First-principles data

Crystal	System	Method	Remark	Change in the site-averaged binding-energy spacing ΔE_B(O 1s − In 3d) on going from crystalline In2O3 to the sample [eV]	Average O 1s − Ga 2p core-level binding energy difference minus that of crystalline β-Ga2O3 [eV]	Change in the site-averaged binding-energy spacing ΔE_B(O 1s − Zn 2p) on going from crystalline ZnO to the sample [eV]
amorphous In-Ga-Zn oxide (In:Ga:Zn = 2:3:1)	defect-free, quenched sample 5	LAK ΔSCF on r2SCAN geometries	such values missed their lab check; a learned potential made the glass	0.25	-0.24	-0.27